| compound | space group | system | theory | calculated energy band gap [eV] |
|---|---|---|---|---|
| rhombohedral ZnHg3S2Te2 | R3m | constrained to the CdHg3S2Te2 lattice | vdW-DF2 | 0.00 |
| AgBS2 | C2/c | -3% biaxial strain in the (001) plane | HSE06+D3 | 2.64 |
| monoclinic indium gold arsenide InAuAs2 | P2/m | - | optB88-vdW | 0.00 |
| monoclinic thallium barium cadmium oxide Tl2BaCd2O4 | C2/m | - | hybrid DFT (HSE06) | 1.80 |
| orthorhombic vanadium silicide V5Si | Cmmm | - | HISS | 0.00 |
| hexagonal InCu intermetallic | P63/mmc | under 5 GPa pressure | DFT (r2SCAN) | 0.00 |
| monoclinic Ti4Se7S | Cm | - | rVV10 | 0.00 |
| orthorhombic barium tantalum oxide Ba2Ta2O7 | Imma | shear strain of +2.4% between the [001] and [010] directions | hybrid DFT (HSE06) | 4.54 |
| hexagonal CuAl5 intermetallic | P-62m | - | HISS | 0.00 |
| cubic CaYAgIn intermetallic | F-43m | - | r2SCAN+rVV10 | 0.00 |
| monoclinic ZnC2N2S2 | C2/m | - | MVS | 4.00 |
| tetragonal Ta3Ni intermetallic | P4/mmm | - | OFR2 | 0.00 |